α-cristobalite SiO₂(101) with a single-silanol surface concentration of 4.9 × 10¹⁴ cm⁻², reaction Ga-O-H* + SiCl4 → Ga-O-SiCl3* + HCl (next cycle's ligand exchange; following O-H* + GaMe3 → O-GaMe2* + CH4 and then O-GaMe2* + H2O → O-GaMe(OH)* + CH4 and then O-GaMe(OH)* + H2O → O-Ga(OH)2* + CH4; the grafted Ga is bonded to one O and one OH of the surface), 1.63 nm² cell
functional: r2SCAN+rVV10
remark: the saddle covers only part of the step; the starting surface has a lower form; so low a frequency is only rough
lower bound on the transition state's imaginary frequency: 57 cm-1